DFT results

According to r2SCAN+rVV10 with HSE06 band edges, the AgCd2GaS4 (100)/SiC (100) [F-43m] heterointerface has a valence-band edge of the film above that of the substrate of 0.47 eV and a conduction-band edge of the film above that of the substrate of 0.47 eV. At the r2SCAN+rVV10 level, YB-ended YB2 (11−21) covered by NiAl (110) shows a work of separation of 2.98 J/m², a work of adhesion (capped at twice the metal surface energy) of 2.98 J/m², an equilibrium wetting angle θ_eq of 60 degrees and an equilibrium interfacial distance d_0 of 1.44 angstrom. At the r2SCAN+rVV10 with dielectric-dependent hybrid r2SCAN band edges level, the InGaP2 (112) [zincblende (110)]/InGaAs2 (112) [zincblende (110)] heterointerface, lattice match 2 (remark: not checked against measurements) shows a valence-band edge of the film above that of the substrate of -0.51 eV and a conduction-band edge of the film above that of the substrate of 0.80 eV. According to r2SCAN+rVV10, a TmTl (100)/AgYTe2 (001) stack has a shortest interatomic distance across the interface of 2.93 angstrom and an interfacial dipole shift of -0.66 eV. According to r²SCAN, substitutional B on the Ga or In site at the In0.25Ga0.75N/GaN(0001) heterointerface (areal density 2.85 × 10¹⁴ cm⁻²) has an energy to transfer the dopant from the GaN interior to the interface of -0.66 eV, an energy to transfer the dopant from the In0.25Ga0.75N interior to the interface of -0.07 eV, an energy change on moving the impurity from the interior of GaN to the interior of In0.25Ga0.75N of -0.59 eV and a change in band lineup (In0.25Ga0.75N minus GaN) of -0.15 eV. At the r²SCAN level, a Gd contact on 6H-SiC (000-1) shows an interfacial energy σ of 0.92 J/m². At the HSE06 + spin-orbit coupling level, AlxGa1−xN (x = 0.3125)/In0.0625Al0.4375Ga0.5N grown on GaN(10−10) (remark: this method failed a lab check: barrier for holes) shows a valence-band edge of the first layer above that of the second layer of 0.065 eV. According to r2SCAN+rVV10, GaN (10−10) covered by W (110) (remark: this method failed its lab check) has a work of separation of 2.93 J/m², a work of adhesion (capped at twice the metal surface energy) of 2.93 J/m² and an equilibrium wetting angle θ_eq of 104 degrees.